Be2Ge2As3P (C2), holes
functional: HSE06 + SOC
highest power factor over relaxation time (with a coefficient of at least 100 microvolt per K, 300 K): 6.8 ×10¹⁰ W/(m K² s)
highest power factor over relaxation time (with a coefficient of at least 100 microvolt per K, 600 K): 28 ×10¹⁰ W/(m K² s)

WZ gallium arsenide, hole-type charge carriers
functional: r2SCAN + SOC
remark: The undoped crystal's own electrons and holes change the coefficient by 10 μV/K or more up to 10¹⁸ per cm³ at 900 K, and the second set's often at heavier doping and lower temperature too. Those values hang on the gap, and on giving electrons and holes the same relaxation time. r2SCAN usually makes a gap too narrow. HSE06 gives these bands a gap of 1.23 eV
Seebeck coefficient at 300 K (doping 1e+18 per cm³): 365 μV/K
Seebeck coefficient at 300 K (doping 1e+19 per cm³): 197 μV/K
Seebeck coefficient at 300 K (doping 1e+20 per cm³): 93 μV/K
Seebeck coefficient at 300 K (doping 1e+21 per cm³): 33 μV/K

LiNb2O5 (Cmcm, #63)
functional: r2SCAN meta-GGA
resistivity at 300 K (a): 27 μΩ cm
resistivity at 300 K (b): 3600 μΩ cm
resistivity at 300 K (c): 440 μΩ cm

Zn2SnSiN4 (Pmn21, #31), 300 K
functional: r2SCAN meta-GGA
cubic forces at classical thermal displacements percent of harmonic: 14
four phonon percent of heat carrying phonons scattering: 4
tunnelling percent of conductivity: 0.00

vanadium oxytrifluoride (P21/c, #14)
functional: r2SCAN meta-GGA
Frohlich mass (hole): 14 m_e
Frohlich mass (electron): 22 m_e

CdZn7Se8 (F-43m, #216), XPS Se 3d signal, reference: 2H-NbSe2, in space group 194
functional: r2SCAN meta-GGA
binding energy from the valence band top: 53.41 eV
binding energy shift: 0.31 eV
initial state part of the shift: -0.45 eV
screening part of the shift: 0.76 eV

Al2MoO6 (P42/mnm)
functional: r2SCAN + SOC
remark: The undoped crystal's own electrons and holes change the coefficient by 10 μV/K or more up to 10¹⁸ per cm³ at 900 K, and the second set's often at heavier doping and lower temperature too. Those values hang on the gap, and on giving electrons and holes the same relaxation time. r2SCAN usually makes a gap too narrow. HSE06 gives these bands a gap of 2.21 eV
undoped carriers of each sign (600 K): 1e+15 per cm³
undoped carriers of each sign (900 K): 1e+17 per cm³

SrNb6O16 (Amm2, #38)
functional: r2SCAN meta-GGA
bulk modulus: 179 GPa